Computed values

Ti₂AlC (P6₃/mmc, hexagonal), bound P–vacancy pair, with the vacancy on the Ti site,, P with 5 Ti and 7 Al neighbors, one Al leaving its site to form the antisite Al_Ti by r²SCAN => smallest ħω of the three localized P modes in a rigid host lattice 10 meV, second-lowest of the three local vibrational mode energies of P (host atoms fixed) 19 meV, highest P vibrational frequency ħω in the rigid-lattice approximation 30 meV
c-BN, complex formed by a C-on-N substitution and a C-on-N substitution (CN–CN), charge +1, spin 1/2, about C2v symmetry, nucleus: N with 4 B at 1.51 to 1.59 Å, 2.74 Å from the atom with the most spin, mean of 4 alike by r2SCAN on HSE06 geometries (remark: in a test radical the isotropic part was over 25% off the all-electron value) => ¹⁴N isotropic hyperfine coupling constant 1.73 MHz, ¹⁴N dipolar HFCC A_dip (A∥ = A_iso + 2A_dip) 1.22 MHz
4H-SiC (P6₃mc, hexagonal), complex formed by an interstitial O atom and Si on the C site (Oᵢ–Si_{C}), at the k site of C, total magnetic moment 1 μ_B for q = +3 and 0 μ_B for q = +2 by DD-r2SCAN (remark: one charge is never the lowest (negative U)) => ε(3+/2+) − E_v 0.26 eV, E_c − ε(3+/2+) 3.25 eV
bare Ir(111) surface, Ni atom (in C3NiO3; bonded to 3 C, and to 3 Ir of the surface) of the adsorbed product of the step Ni(CO)4 → Ni(CO)3* + CO*, surface concentration Γ = 0.98 nm⁻² by r2SCAN on r2SCAN+rVV10 geometries (remark: the product may have lower forms) => ground-state Bader charge of Ni 0.43 e, final-state partial charge on Ni from Bader analysis, including the charge of the core hole 0.52 e, ΔN_Bader of the adsorbate (core-hole state minus ground state, overestimates charge transfer) 0.85
C (Fd3̄m, cubic), substitutional Cd impurity (CdC), charge -1, spin 1/2, about C3v symmetry, nucleus: Cd with 12 C at 1.90 to 2.60 Å, part of the defect, 1.94 Å from the atom with the most spin by PBEsol on HSE06 geometries (remark: a mean over unlike nuclei or directions; the isotropic part lacks core polarization) => isotropic hyperfine parameter a(¹¹¹Cd) 108 MHz, axial hyperfine parameter b of ¹¹¹Cd (defined by A∥ = a + 2b) -115 MHz
wurtzite AlN (P63mc), Be on Al's site next to Zn on Al's site, charge +1, spin 3/2, about Cs symmetry, nucleus: N with 1 Be at 1.77 Å, 2 Al at 1.92 Å and 1 Zn at 2.17 Å, 3.11 Å from the atom with the most spin by r2SCAN on HSE06 geometries (remark: a lower, rearranged state exists; a state with opposed spins is lower; the ground state is unsure) => ¹⁴N quadrupole coupling constant e²qQ/h 5.14 MHz, Voronoi spin population of the atom 0.594 electrons
HfSiO4 (I41/amd), Co on Hf's site, net spin 4 μB at charge -1 and 3 μB at charge -2 by HSE => ε(-/2-) − E_v 2.52 eV, E_c − ε(-/2-) 4.72 eV
the reaction Al(C2H5)3Br* → Al(C2H5)3* + Br* on Al-terminated D023-ZrAl3(110) by rev-vdW-DF2 (remark: this method puts whole depositions too far uphill) => reaction energy for separately adsorbed reactants and products -0.59 eV
B1 MgO, Pt-on-Mg substitution (PtMg), overall spin moment 1 μB when the defect charge is +1, 2 μB when it is 0 by DD-r2SCAN (remark: such values missed their lab check) => Franck–Condon relaxation energy in charge state +1 after a vertical transition from charge state 0 1.74 eV, mean number of phonons emitted (Huang–Rhys factor) on relaxing in charge state +1 from the charge 0 geometry 24, effective mode energy in charge state +1, one-dimensional +1/0 configuration coordinate 68 meV, Franck–Condon relaxation energy in charge state 0 after a vertical transition from charge state +1 1.90 eV, mean number of phonons emitted (Huang–Rhys factor) on relaxing in charge state 0 from the charge +1 geometry 28, effective mode energy in charge state 0, one-dimensional +1/0 configuration coordinate 65 meV
amorphous InGaZnO_x (In/Ga/Zn molar ratio 2/3/1), O atom (bonded to 3 In; 3.58 Å from the defect) at an O vacancy holding one H (charge -1; as H on metal; the missing O was bonded to 2 In and 1 Ga; nearest metals In at 1.6 Å, Ga at 2.4 Å, In at 2.4 Å, Ga at 2.8 Å and Zn at 3.1 Å) by LAK on r2SCAN geometries (remark: such values missed their lab check; a learned potential made the glass; metals trap two of the electrons, and in HSE06 such forms are almost never as stable as charge +1) => oxygen-17 quadrupolar coupling C_Q 5.36 MHz
beta-Ga₂O₃, complex formed by a Mg-on-Ga substitution and an In-on-Ga substitution (MgGa–InGa), charge 0, spin 1/2, on the Ga site with 6 O at a mean 2.00 Å and the Ga site with 6 O at a mean 2.00 Å, about C1 symmetry, nucleus: Ga with 4 O at 1.81 to 1.91 Å, 1.91 Å from the atom with the most spin by HSE => ⁶⁹Ga quadrupole coupling constant 33.5 MHz, EFG asymmetry (V_xx − V_yy)/V_zz 0.25, Voronoi spin population of the atom -0.005 electrons, atomic s spin population ρ_s (PAW sphere) -0.005 electrons, l = 1 component of the spin population in the atom's PAW sphere -0.010 electrons, N_d↑ − N_d↓ in the atom's PAW sphere 0.006 electrons
unsupported (111) nanosheet comprising 5 cationic layers of orthorhombic Pca21-HfO₂, 1 N on O sites at the positive face and as many added H⁺ at the negative face per 45 Å² cell, polar c axis by r2SCAN on r2SCAN+rVV10 geometries (remark: not checked against measurements) => ΔE_rxn per surface charge pair for bare slab + NH₃ → modified slab + H₂O 0.461 eV
amorphous In-Ga oxide (In:Ga = 3:1), Ga atom (with a share of the trapped electrons; neighbours O at 1.88, 1.88 and 2.00 Å; nearest metal In at 2.67 Å; 1.7 Å from the defect) at an O vacancy holding one H (charge -1; as H on metal; the missing O was bonded to 3 In and 1 Ga; nearest metals Ga at 1.7 Å, In at 1.9 Å, In at 2.4 Å, In at 2.5 Å and In at 3.6 Å) by HSE06 ΔSCF on r2SCAN geometries (remark: not checked against measurements; a learned potential made the glass; it may ionize in a larger cell; metals trap two of the electrons, and in HSE06 such forms are almost never as stable as charge +1; without the cell's charged background, about 0.2 eV higher per unit of positive charge) => gallium 2p core-level binding energy minus its mean value in the film without defects -0.37 eV
TiSi₂ (Fddd, orthorhombic), randomly distributed Mg_Ti substitutional defects, defect-to-lattice-site ratio 6.2:100, corresponding to 19% of the titanium positions by GGA-PBEsol => minimum Mg–Mg nearest-neighbor distance 3.10 Å, minimum Mg–Ti nearest-neighbor distance 3.07 Å, minimum Mg–Si nearest-neighbor distance 2.57 Å, minimum Ti–Ti nearest-neighbor distance 3.12 Å, minimum Ti–Si nearest-neighbor distance 2.48 Å, minimum Si–Si nearest-neighbor distance 2.44 Å
amorphous In-Ga oxide (In:Ga = 2:1), O atom (bonded to 3 In and 1 Ga; 3.81 Å from the defect) at interstitial H (charge -1; as a hydroxyl; nearest metals In at 2.5 Å, Ga at 2.7 Å, In at 2.8 Å, In at 2.8 Å and Ga at 2.9 Å) by LAK on r2SCAN geometries (remark: such values missed their lab check; a learned potential made the glass; it may ionize in a larger cell; metals trap two of the electrons, and in HSE06 such forms are almost never as stable as charge +1; includes a lasting rearrangement of the glass) => oxygen-17 quadrupolar coupling C_Q 2.03 MHz
solid Cu(S2CNMe2)2, molecular crystal, space group C2/c, Z = 4 in the primitive cell by rev-vdW-DF2 (remark: this method missed its lab check on differences between like compounds; melting and decomposition are ignored; this method overstates metal-organics' vapor pressures, on average over tenfold; a very soft mode may overstate the entropy and pressure; this functional's sublimation energies depend on the pseudopotentials) => log10 vapour pressure (Pa) at 175 °C 0.3